Formula; Case; Theory; Remark; Fermi level below the valence band edge [eV]; Fermi level below the conduction band edge [eV]
ZnSe (F-43m) at 6.25% As occupancy of the Se site (1.4×10²¹ As atoms per cm³); neutral dopants in a periodic supercell, undoped r2SCAN lattice parameters, without SOC; TASK on r2SCAN geometries; not checked against measurements; 0.158; 2.794
P-4m2 GaAlAs2 with 6.8×10²⁰ Mg atoms/cm³ occupying 6.25% of the Al positions; ordered alloy, periodically repeated neutral dopants, lattice constants fixed at the undoped r2SCAN values, no SOC; HSE06 on r2SCAN geometries; not checked against measurements; 0.188; 1.957